Crystal; Space group; Case; Method; Remark; Result
Cu; Fm-3m, #225; cleavage fracture on a (111) plane decorated with Sn_Cu substitutional defects, 1 Sn per 2 primitive in-plane unit cells (planar density 9.04 × 10¹⁴ cm⁻²), electrically neutral cell, fracture plane between layers initially 2.06 Å apart; r²SCAN; "this method missed its lab check; the guests by themselves already part the crystal"; "change in the relaxed work of separation per Sn atom (its segregation energy from the crystal to the new surface, negative if it embrittles) -1.28 eV; relative change in the relaxed work of separation (from the pure crystal's) -58.9 %"
MoSi2; I4/mmm, #139; cleavage fracture on a (001) plane decorated with Sn_Si substitutional defects, C11b-type structure, Sn coverage 2.44 nm⁻² (1 per 4 in-plane primitive cells), neutral supercell, cut across a 1.33 Å interplanar gap, both faces Si-terminated; RPBE on rescaled r2SCAN geometries; not checked against measurements; "change in the relaxed work of separation per Sn atom (its segregation energy from the crystal to the new surface, negative if it embrittles) -2.62 eV; relative change in the relaxed work of separation (from the pure crystal's) -23.2 %; relaxed work of separation (both faces together) 3.34 J/m²"